Simulation summary

Q: What does rev-vdW-DF2 give for the band of the symmetric Si-C stretch of CH3 bonded to Si (one mode per cell) at the reacting site after the step Hf-O-H* + SiMe3(NMe2) → Hf-O-SiMe3* + HNMe2 (earlier: HfCl4 binds at O-H and loses Cl as HCl, then H2O replaces the grafted group's Cl with OH, releasing HCl (three times)) on α-cristobalite SiO2(101) slab bearing 4.9 single silanols (≡Si-OH) per square nanometer of surface (1.6 nm² cell) (remark: another conformer than in r2SCAN+rVV10; the product may have lower forms)?
A: The mean bond distance of the stretching bonds is 1.874 Å.

Q: What does PBEsol give for the band of the O-H stretch of OH bonded to Hf (one mode per cell) at the reacting site before the step O-H* + Si(nPr)Cl3 → O-Si(nPr)Cl2* + HCl on hydroxylated monoclinic HfO2(-111), with 2.3 terminal OH and 2.3 bridging OH per nm² (1.3 nm² cell)?
A: The mean bond distance of the stretching bonds is 0.972 Å.